[DFT (LDA)] RuRhNiAl3 (P4mm, no. 99): N(E) within ~0.2 eV of EF = 0.281 states/eV per atom